First-principles data

Crystal  Space group  Method  Heat of formation [eV per atom]
trigonal Rb2NaRhCl6  P-3m1, No. 164  r²SCAN+rVV10  -1.76